{"compound": "Mg2HgZn3Te6", "space_group": "P3m1", "method": "PBEsol", "C13 [GPa]": 27.93, "C33 [GPa]": 76.17, "C44 [GPa]": 13.58, "Poisson's ratio (Hill)": 0.331, "longitudinal wave velocity of the polycrystalline aggregate [km s⁻¹]": 3.450, "transverse elastic wave velocity in the polycrystal [km s⁻¹]": 1.734}
{"compound": "SrLiSb", "space_group": "P6̄m2, No. 187", "method": "optB88-vdW", "C13 [GPa]": 7.60, "C33 [GPa]": 73.53, "C44 [GPa]": 14.81, "Poisson's ratio (Hill)": 0.215, "longitudinal wave velocity of the polycrystalline aggregate [km s⁻¹]": 3.943, "transverse elastic wave velocity in the polycrystal [km s⁻¹]": 2.377}
{"compound": "ZrMn₂As₂", "space_group": "I4/mmm, No. 139", "method": "PBEsol", "C13 [GPa]": 108.0, "C33 [GPa]": 150.0, "C44 [GPa]": 3.46, "highest spin moment of any atom [Bohr magnetons]": 1.998, "Poisson's ratio (Hill)": 0.428}
{"compound": "Sc3GaAl2N6", "space_group": "P-3m1", "method": "r2SCAN", "C13 [GPa]": 95.18, "C33 [GPa]": 510.6, "C44 [GPa]": 125.8, "Poisson's ratio (Hill)": 0.243, "longitudinal wave velocity of the polycrystalline aggregate [km s⁻¹]": 9.507, "transverse elastic wave velocity in the polycrystal [km s⁻¹]": 5.541}
{"compound": "HgZn₄Te₅", "space_group": "R3m, No. 160", "method": "PBEsol", "C13 [GPa]": 29.48, "C33 [GPa]": 89.28, "C44 [GPa]": 18.77, "Poisson's ratio (Hill)": 0.307, "longitudinal wave velocity of the polycrystalline aggregate [km s⁻¹]": 3.492, "transverse elastic wave velocity in the polycrystal [km s⁻¹]": 1.842}
{"compound": "NaIn₃P₂Se₂", "space_group": "P4̄m2, No. 115", "method": "PBEsol", "C13 [GPa]": 32.96, "C33 [GPa]": 62.29, "C44 [GPa]": 4.61, "Poisson's ratio (Hill)": 0.387, "longitudinal wave velocity of the polycrystalline aggregate [km s⁻¹]": 3.627, "transverse elastic wave velocity in the polycrystal [km s⁻¹]": 1.557}
{"compound": "Ti₂Pt₂SnSi", "space_group": "R3m, No. 160", "method": "PBEsol", "C13 [GPa]": 111.0, "C33 [GPa]": 269.4, "C44 [GPa]": 61.81, "Poisson's ratio (Hill)": 0.321, "longitudinal wave velocity of the polycrystalline aggregate [km s⁻¹]": 5.091, "transverse elastic wave velocity in the polycrystal [km s⁻¹]": 2.616}
{"compound": "TaPt₂Ag", "space_group": "I4/mmm, No. 139", "method": "HSE06", "C13 [GPa]": 197.4, "C33 [GPa]": 383.5, "C44 [GPa]": 122.9, "Poisson's ratio (Hill)": 0.333, "longitudinal wave velocity of the polycrystalline aggregate [km s⁻¹]": 4.530, "transverse elastic wave velocity in the polycrystal [km s⁻¹]": 2.265}
{"compound": "Ga₅PAs₄", "space_group": "I4̄, No. 82", "method": "PBEsol", "C13 [GPa]": 51.33, "C33 [GPa]": 114.5, "C44 [GPa]": 57.35, "Poisson's ratio (Hill)": 0.242, "theoretical Vickers hardness (H_v, empirical model) [GPa]": 6.814, "longitudinal wave velocity of the polycrystalline aggregate [km s⁻¹]": 5.096}
{"compound": "HfSeH₂", "space_group": "R3̄m, No. 166", "method": "optB88-vdW", "C13 [GPa]": 12.91, "C33 [GPa]": 56.30, "C44 [GPa]": 10.49, "Poisson's ratio (Hill)": 0.286}
{"compound": "HfTiNbGa", "space_group": "P4mm, No. 99", "method": "PBEsol", "C13 [GPa]": 102.3, "C33 [GPa]": 172.6, "C44 [GPa]": 67.68, "Poisson's ratio (Hill)": 0.339, "longitudinal wave velocity of the polycrystalline aggregate [km s⁻¹]": 4.581, "transverse elastic wave velocity in the polycrystal [km s⁻¹]": 2.259}
{"compound": "Ca₃BiBrCl₂", "space_group": "P4/mmm, No. 123", "method": "rVV10", "C13 [GPa]": 10.33, "C33 [GPa]": 80.43, "C44 [GPa]": 14.44, "Poisson's ratio (Hill)": 0.241, "longitudinal wave velocity of the polycrystalline aggregate [km s⁻¹]": 4.081, "transverse elastic wave velocity in the polycrystal [km s⁻¹]": 2.383}